DFT results

## InPSr (P3m1), Zn_In, substituted fraction x = 1/9
LAK results
computed largest gap near EF: 0.376 eV
computed highest occupied to lowest unoccupied eigenvalue gap: 0.000 eV

## MnCo3Al4 (P4/mmm), (110) surface, 8.0 Å film
r2SCAN results
remark: doubtful: it includes the strain energy of another functional's geometry
surface energy γ: 2.2 J m-2

## ZrV9Mo2Si4 (P1), far pair
r2SCAN results
d_min(Zr–Zr): 4.351 Å

## AuBa₂Ge₃Pd₄ (P4̄m2), Pd_Ge (q = 0) (4-fold site), supercell of 30 atoms
r2SCAN+SOC results
density of states within about 0.4 eV of the Fermi energy: 0.473 states/eV per atom